DFT results

## TS1, in water, for the HF₂⁻ anion, accompanied by NH₄⁺, cleaving the Ta-O bond of TaO(OH)₂-OTaO(OH)₂ (Ta₂O₅ cluster model), 3 further explicit waters, etchant at 1 mol/L, its parts already together, a path on which the metal first binds the new group; at this point: Ta-F forms and H transfer
B3LYP-D4/C-PCM results
Ta-O distance (bond to the leaving group): 1.956 Å
magnitude of the imaginary frequency: 66 cm-1
Ta-F distance (forming bond): 3.441 Å
angle between the forming bond and the bond to the leaving group: 75 degrees